First-principles data

Calculations on a Zn atom (bonded to 4 O at 1.92 to 2.05 Å) (the lower in coupling of 2 such) in amorphous oxide of Ga and Zn in the atomic ratio 1:5 (pristine, quenched model 6) with HSE06 on r²SCAN geometries (remark: such values missed their lab check; a learned potential made the glass) yield a quadrupole coupling C_Q of ⁶⁷Zn of 13.1 MHz.

With harmonic transition-state theory on r²SCAN+rVV10//rev-vdW-DF2, we obtain for the surface step SiHOC(CH$_3$)(CHC(CH$_3$)(O))* → SiOC(CH$_3$)(CHC(CH$_3$)(O))* + H* on the Pt(111) surface (remark: the same calculation in rev-vdW-DF2 missed its lab check on barriers) a log10 of the forward rate constant in s⁻¹ (200 °C) of 9.7, a log10 of the forward rate constant in s⁻¹ (300 °C) of 10.3, a log10 of the forward rate constant in s⁻¹ (400 °C) of 10.7 and a log10 of the backward rate constant in s⁻¹ (300 °C, per site at unit coverages) of 8.6.

With RPBE//rev-vdW-DF2, we obtain for the dissociation of adsorbed CHCCHO into adsorbed CHCCO and H on Rh(100) an activation barrier from the adsorbed reactant of 0.56 eV and an energy of the transition state relative to the gas-phase reactant of -2.13 eV.

With HSE06 on r²SCAN+rVV10 geometries, we obtain for (Al, P)-codoped t-Hf$_{0.5}$Zr$_{0.5}$O$_2$ (P42/nmc) with dopants on 6.25% and 6.25% of cation sites, respectively (σ = 0, single SQS configuration, Hf$_{14}$Zr$_{14}$Al$_2$P$_2$O$_{64}$) (remark: the same calculation in r2SCAN+rVV10 missed its lab check; the tetragonal cell is distorted, and is tetragonal only on average) an energy relative to the polar Pca21 phase of -98.0 meV per formula unit.

Calculations on the reaction Ru(EtCp)(dmpd)* → Ru(EtCp)* + dmpd* on Ru(10-15) precovered with 5.9 O per nm² (1.69 nm² cell, dmpd: 2,4-dimethylpentadienyl) with rev-vdW-DF2 (remark: the barrier may be far too high, as the path may not begin at the reactant's lowest pose; the layer rearranges into a higher form than its reference, and a lower one may exist; the search may have missed a lower arrangement of the layer) yield a Ru-C distance in the transition state (breaking bond) of 3.00 Å, a magnitude of the transition state's imaginary frequency (rigid slab) of 78 cm-1, a net Bader charge on the adsorbate in the transition state of 0.18 e and a zero-point correction to the forward barrier of 0.01 eV.

Calculations on an ordered monolayer of the phosphonic acid C10H6F17O3P (R-PO(OH)2 → RPO3H* + ½ H2, R = 1H,1H,2H,2H-perfluorodecyl) on clean Pd(111) single-crystal surface (2.54 molecules per square nanometre, with 1 in the computational cell) with rev-vdW-DF2 (remark: not checked against measurements; r2SCAN+rVV10's magnetism here may be an artefact) yield a work function of the uncoated surface of 5.58 eV.

With r²SCAN with HSE06 band edges, we obtain for Ba on Zr's site in ZrO2 [Pca21] (in the growth that favours it most, with chemical potentials relative to the elements of -5.69 eV for Ba and -8.99 eV for Zr) (remark: not converged with the cell's size; not checked against measurements) a formation energy with Fermi level at valence band top (charge 0) of 5.03 eV.

With RPBE on rescaled r²SCAN geometries, we obtain for a free-standing 1.3 nm thick (0001) film of TaN [P$\bar{6}$m2] (thickness 9 atomic layers, two Ta-terminated surfaces, plus an ordered top-side F adlayer, areal density 6.7 at./nm²) (remark: this method missed its lab check on elements' work functions) a work function (mean of the top and bottom faces) of 4.62 eV.

With RPBE on r²SCAN geometries, we obtain for a $\mathrm{Ga_{N}}$ center in NbN [P$\bar{6}$m2] (remark: not checked against measurements) a solution energy (against bulk Ga and N2) of 7.03 eV.

Calculations on an In atom (bonded to 5 O; to 6 O without the defect; 3.80 Å from the defect) at interstitial H (charge -1; as a hydroxyl; nearest metals In at 2.3 Å, In at 2.5 Å, Zn at 2.5 Å, Zn at 2.6 Å and Zn at 2.7 Å) in amorphous In-Ga-Zn oxide (In:Ga:Zn = 2:1:3) with LAK on r²SCAN geometries (remark: such values missed their lab check, which had only other elements; a learned potential made the glass; metals trap two of the electrons, and in HSE06 such forms are almost never as stable as charge +1) yield a quadrupole coupling C_Q of ¹¹⁵In of 138 MHz.

With r²SCAN ΔSCF on r²SCAN+rVV10 geometries, we obtain for a C atom (in C12H21O2Ti; bonded to 3 H and C; one of 5 alike) of the adsorbed product of the step O-H* + Ti(C5Me5)(OMe)3 → O-Ti(C5Me5)(OMe)2* + MeOH on hydroxylated anatase TiO$_2$(001) slab with 4.7 terminally bound OH per nm² of surface (adsorption density 0.78 nm⁻²) (remark: not checked against measurements; the real surface's full reconstruction is left out; the product may have lower forms) a core-level C 1s binding-energy shift (relative to C bonded to 3 H and C in gaseous Ti(C5Me5)(OMe)3) of 0.17 eV, an initial-state part of the C 1s shift (relative to C bonded to 3 H and C in gaseous Ti(C5Me5)(OMe)3) of 0.92 eV and a final-state (screening) part of the C 1s shift (relative to C bonded to 3 H and C in gaseous Ti(C5Me5)(OMe)3) of -0.75 eV.

With HSE06 hybrid DFT, we obtain for Si DB with Si_2O backbonding near the HfSiO$_4$/Si(001) interface (0.7 Å into the Si from interface 1, the upper (001) face of Si against HfSiO4, total charge +1, reaction: Si-H + H on an anion → bare Si + H2) (remark: one path at one site in one model; this method missed its lab check) an energy of the transition state relative to the neutral dangling bond alone, H2 in the gas and a hole at the valence edge of Si of -0.19 eV and an energy of the final state relative to the neutral dangling bond alone, H2 in the gas and a hole at the valence edge of Si of -0.29 eV.